First-principles data

formula & symmetry & theory & density of states within about 0.2 eV of the Fermi level [states/eV per atom] & mean Fermi velocity [10⁵ m/s] \\
\hline
Sc₂InSe & R3m & LDA (VWN) & 0.694 & 3.264 \\